First-principles data

* Zr₂CrSi₆ (C222), ε_biax = -2.4% in the (100) plane: DFT (PBE) average DOS within approximately ±0.2 eV of the Fermi level 0.306 states/eV per atom, E_strained − E_unstrained 19.36 meV atom⁻¹, direction-averaged in-plane stress σip (positive for tension) -9.020 GPa
* MnFePd₆ (P4/mmm): DFT (PBE) average DOS within approximately ±0.2 eV of the Fermi level 0.738 states/eV per atom, spin polarization near the Fermi level -24.38 %, maximum site-projected spin moment 3.901 Bohr magnetons
* TiNiGe2 (Pmn21): DFT (PBEsol) average DOS within approximately ±0.2 eV of the Fermi level 0.414 states/eV per atom
* P-Ti₃AlC: DFT-LDA average DOS within approximately ±0.2 eV of the Fermi level 0.589 states/eV per atom